- CaBSi [P-6m2]: r2SCAN meta-GGA cell parameter a 3.550 Å, lattice parameter c 4.362 Å
- Sr<sub>2</sub>AlO<sub>3</sub>H [I4mm], neutral aluminum vacancy, supercell size: 35 atoms: r2SCAN meta-GGA net spin magnetisation per cell 3 μ_B, largest atomic spin magnetic moment 0.657 μ_B
- Hf2ZrPd9 [P4/mmm], neutral Zr-on-Hf antisite, 24-atom cell, from the pure elements: r2SCAN+SOC (remark: doubtful: it includes the strain energy of another functional's geometry) ΔE<sub>f</sub> 0.2 eV
- MoNi2Cu [P4/mmm], Zn substituting for Ni, 1 in 16: DFT (PBEsol) density of electronic states g(E) within roughly 0.4 eV on either side of the Fermi level 0.749 states/eV per atom
- hexagonal germania: HISS calculated largest energy gap near the Fermi level 6.617 eV, calculated gap between the highest occupied and lowest unoccupied levels 6.617 eV; vs lab value: band gap 6.6 eV (hexagonal, quartz type)
- CoPtNi<sub>3</sub> [R3m]: DFT (PBEsol) density of electronic states g(E) within roughly 0.2 eV on either side of the Fermi level 1.347 states/eV per atom, spin polarization around the Fermi energy -73.93 %, G<sub>H</sub> 110.4 GPa, aggregate Young's modulus Y (VRH) 286.9 GPa, C<sub>11</sub> 430.3 GPa, C<sub>12</sub> 168.9 GPa
- Ti<sub>3</sub>AuAl<sub>2</sub> [P4/mmm], (110) slab, 4.0 Å thin film: r2SCAN+SOC density of electronic states g(E) within roughly 0.2 eV on either side of the Fermi level 1.626 states/eV per atom
- LiCuIn<sub>2</sub>Se<sub>4</sub> [I-42m], cadmium substituting for indium, 1 of 8 replaced: HSE06 hybrid DFT (remark: doubtful: it includes the strain energy of another functional's geometry) substitutional energy 1.3 eV
- Ru<sub>4</sub>Rh<sub>3</sub> [P6<sub>3</sub>/m]: DFT (PBEsol) ΔH<sub>f</sub> 0.0 eV/atom
- Sr<sub>2</sub>CaSbBr<sub>3</sub> [P4/mmm], neutral antisite calcium on the strontium sublattice, supercell size: 28 atoms: PBEsol+D3(BJ) calculated largest energy gap near the Fermi level 1.405 eV, calculated gap between the highest occupied and lowest unoccupied levels 1.405 eV
- Sr<sub>2</sub>Ca<sub>2</sub>Bi<sub>2</sub>S [I4/mmm], (100) slab, 12.9 Å thin film: WC work function φ 2.7 eV
- YMnCo<sub>4</sub> [F-43m]: rev-vdW-DF2 density of electronic states g(E) within roughly 0.4 eV on either side of the Fermi level 1.120 states/eV per atom, spin polarization around the Fermi energy -61.69 %, largest atomic spin magnetic moment 3.620 μ_B
- CaCu<sub>2</sub>GeSe<sub>4</sub> [I-42m]: r2SCAN meta-GGA m<sub>e</sub>* 0.18 mₑ
- Sc<sub>4</sub>Co<sub>2</sub>Au [R-3m], (0001) slab, 7.1 Å thin film: PBEsol+DMFT calculated E<sub>g</sub> 0.0 eV
- MgCu2SiS4 [Pmn21], Ta substituting for Cu, 1 in 8: r2SCAN+rVV10 net spin magnetisation per cell 2 μ_B, largest atomic spin magnetic moment 0.801 μ_B
- Ti<sub>3</sub>IrCo<sub>2</sub> [P4/mmm]: HSE12 calculated E<sub>g</sub> 0.0 eV
- TaNbGe<sub>4</sub> [C2/m], neutral germanium vacancy (next to 5 Ge, 3 Nb and 2 Ta), relative to the pure elements, supercell of 48 atoms: r2SCAN+SOC (remark: doubtful: it includes the strain energy of another functional's geometry) ΔE<sub>f</sub> 2.5 eV
- CaAuBi<sub>2</sub> [I4/mmm]: PET-OMAD-S (machine-learned potential) (remark: without LO-TO splitting) maximum zone-center phonon frequency (no LO-TO splitting) 166 cm^-1
- cubic Laves phase lanthanum dialuminide [Fd-3m], indium substituting for aluminum, 1 of 16 replaced: vdW-DF3-opt1 density of electronic states g(E) within roughly 0.4 eV on either side of the Fermi level 0.610 states/eV per atom
- Y<sub>8</sub>NSe<sub>3</sub>S<sub>3</sub> [R-3m], neutral nitrogen self-interstitial, relative to the pure elements, supercell of 30 atoms: HSE06 hybrid DFT (remark: doubtful: it includes the strain energy of another functional's geometry) ΔE<sub>f</sub> -1.1 eV
- Cu3AgZn2Ge2Se8 [C2]: PET-OMat-S (machine-learned potential) bulk modulus B 57 GPa
- zinc-blende MgSe [F-43m], Cr substituting for Mg, 12.5% Cr: mBJ net spin magnetisation per cell 4 μ_B, largest atomic spin magnetic moment 3.694 μ_B
- Mg<sub>8</sub>Pt<sub>2</sub>Ni [C2/m], (110) slab, 8.5 Å thin film: DFT (PBEsol) work function φ 3.6 eV
- NaLi4NBr2 [R-3m], neutral Li vacancy (6-fold site), 32-atom cell: DFT (PBEsol) net spin magnetisation per cell 1 μ_B, largest atomic spin magnetic moment 0.337 μ_B